Compound	Symmetry	System	Functional	Remark	Result
NaCl-type neptunium phosphide	-	Ta_Np, substitution level 1/16	HSE06 hybrid DFT	-	density of states within about 0.4 eV of the Fermi level 0.383 states/eV per atom; spin polarisation near the Fermi level 48.51 %; net spin moment of the cell 56.09 μB; largest spin moment on one atom 3.399 μB
La2PdO2	I4/mmm, #139	Gd_La, substitution level 1/10	HSE06 hybrid DFT	doubtful	net spin moment of the cell 7.5 μB; largest spin moment on one atom 6.948 μB